C15 Cr₂Nb, [001] axis strained by +1.6%, remaining dimensions unchanged by DFT-r2SCAN → minimum optical phonon frequency ω_min at the Γ point (imaginary modes negative) 188.6 1/cm
Ba5SSe4 (space group Immm) by DFT-PBEsol → transverse elastic wave velocity in the polycrystal 2.163 km s⁻¹, elastic-constant Debye temperature TD 220.2 K